{"formula": "Cd2Si2PSbAs2", "sg": "C2", "case": "+2% uniaxial strain along [010], other dimensions held", "xc": "r2SCAN", "strain energy per atom [meV per atom]": 3.069, "σ (uniaxial, tension positive) [GPa]": 1.967}
{"formula": "C1 Ge1 Si2", "sg": "Pmm2, orthorhombic", "case": "-1.5% uniaxial strain along [010]", "xc": "HSE06", "remark": "doubtful", "strain energy per atom [meV per atom]": 2.436}